amorphous AlN with one added Sr atom, midgap Fermi level by r2SCAN+rVV10 on r2SCAN geometries (remark: not checked against measurements; a learned potential made the glass) => thermodynamically stable charge state 2 e
BN (F-43m), As on N's site at the perfect screw dislocation, Burgers vector 1/2⟨110⟩, line along ⟨110⟩, lowest core structure found, one defect per 10.2 Å of line by HSE06 on r2SCAN geometries (remark: not checked against measurements) => most stable charge state at the dislocation core with the Fermi level at mid-gap 0.00 e, equilibrium charge state q in the bulk for EF = E_VBM + Eg/2 0.00 e, Fermi level above the bulk VBM at which the defect at the core changes between charge states +2 and 0 2.02 eV, Fermi level above the bulk VBM at which the defect at the core changes between charge states 0 and -2 4.18 eV, charge transition level ε(+2/+1) in the bulk, relative to the VBM 0.07 eV, charge transition level ε(+1/0) in the bulk, relative to the VBM 0.77 eV
GaAs (F-43m), Si on As's site at the As core of the Lomer edge dislocation, Burgers vector 1/2⟨110⟩, line along ⟨110⟩, glide plane (001), core structure: 5/7 ring, one defect per 16.0 Å of line by HSE06 on r2SCAN geometries (remark: not checked against measurements; the crystal between the cell's cores is strongly sheared) => ground-state charge of the core-segregated defect, Fermi level 47% of the gap above the valence band edge -1 e, most stable charge state in the bulk with the Fermi level 47% of the way up the gap -1 e
SiC (F-43m, no. 216), substitutional Cu on the Si site at the Si-core 90° Shockley partial, Burgers vector 1/6⟨112⟩, line along ⟨110⟩, glide plane (111), core structure: glide set, with the double-period reconstruction, one defect per 12.3 Å of line by HSE06 on r2SCAN geometries (remark: not checked against measurements) => most stable charge state at the dislocation core with the Fermi level at mid-gap 0.00 e, equilibrium charge state q in the bulk for EF = E_VBM + Eg/2 0.00 e, Fermi level above the bulk VBM at which the defect at the core changes between charge states +1 and 0 0.94 eV, Fermi level above the bulk VBM at which the defect at the core changes between charge states 0 and -1 1.67 eV, charge transition level ε(+1/0) in the bulk, relative to the VBM 0.16 eV, charge transition level ε(0/-1) in the bulk, relative to the VBM 1.39 eV
single Ag interstitial in H-free a-SiOC containing 9% C, midgap Fermi level by r2SCAN+rVV10 on r2SCAN geometries (remark: not checked against measurements; the glass is a bond-switching model) => thermodynamically stable charge state 1 e
GaN (P6_3mc, no. 186), interstitial Na at the ⟨a+c⟩ mixed TD, 1/3⟨11-23⟩ dislocation on (1-100), line parallel to [0001], energetically preferred core among those found, defect–defect distance along the line 10.4 Å by HSE06 on r2SCAN geometries (remark: not checked against measurements) => most stable charge state at the dislocation core with the Fermi level at mid-gap 1 e, equilibrium charge state q in the bulk for EF = E_VBM + Eg/2 1 e, Fermi level above the bulk VBM at which the defect at the core changes between charge states +1 and -1 1.92 eV
interstitial Ge in a-C:H (36 at.% H), midgap Fermi level by r2SCAN+rVV10 on r2SCAN geometries (remark: not checked against measurements; the glass is a bond-switching model; no lower charge was tried) => thermodynamically stable charge state 0.00 e
amorphous TiO2 with one added Ga atom, midgap Fermi level by r2SCAN+rVV10 on r2SCAN geometries (remark: not checked against measurements; a learned potential made the glass) => thermodynamically stable charge state 3 e
amorphous WO3 with one added In atom, midgap Fermi level by DD-PBE0 on r2SCAN geometries (remark: not checked against measurements; a learned potential made the glass) => thermodynamically stable charge state 3 e
AlN (P6_3mc, no. 186), substitutional O on the N site at a perfect basal ⟨a⟩ screw dislocation, Burgers vector 1/3⟨11-20⟩, line along ⟨11-20⟩, core structure: shuffle set, in the middle of a six-membered ring, one defect per 12.4 Å of line by HSE06 on r2SCAN geometries (remark: not checked against measurements) => most stable charge state at the dislocation core with the Fermi level at mid-gap 1 e, equilibrium charge state q in the bulk for EF = E_VBM + Eg/2 1 e, Fermi level above the bulk VBM at which the defect at the core changes between charge states +1 and 0 3.98 eV, Fermi level above the bulk VBM at which the defect at the core changes between charge states 0 and -1 4.09 eV, charge transition level ε(+1/-1) in the bulk, relative to the VBM 5.15 eV
amorphous La2O3 with one added Ge atom, midgap Fermi level by PBEsol on r2SCAN geometries (remark: not checked against measurements; a learned potential made the glass; this method may prefer other sites) => thermodynamically stable charge state 2 e
extra Au atom in organosilicate glass (SiCOH) with one methyl group to each Si, midgap Fermi level by DD-PBE0 on r2SCAN geometries (remark: not checked against measurements; the glass is a bond-switching model; this method may prefer other sites) => thermodynamically stable charge state 1 e
an extra Co atom in amorphous SiO2 of ordinary density, built by bond switching, Fermi level at mid-gap by PBEsol on r2SCAN geometries (remark: not checked against measurements; the glass is a bond-switching model) => thermodynamically stable charge state 1 e
an extra Zn atom in amorphous SiOCN with 11% H, Fermi level at mid-gap by PBEsol on r2SCAN geometries (remark: not checked against measurements; the glass is a bond-switching model; no lower charge was tried) => thermodynamically stable charge state 0.00 e
Ge (Fd-3m, no. 227), Zn_Ge at a Lomer edge dislocation, Burgers vector 1/2⟨110⟩, line along ⟨110⟩, glide plane (001), core structure: 5/7 ring, one defect per 16.1 Å of line by HSE06 on r2SCAN geometries (remark: not checked against measurements; an electronic state is unsure; the crystal between the cell's cores is strongly sheared) => ground-state charge of the core-segregated defect, Fermi level 12% of the gap above the valence band edge -2 e, most stable charge state in the bulk with the Fermi level 12% of the way up the gap -2 e
an extra Ge atom in amorphous Si4O5N2, Fermi level at mid-gap by r2SCAN (remark: not checked against measurements; a learned potential made the glass; no lower charge was tried) => thermodynamically stable charge state 0.00 e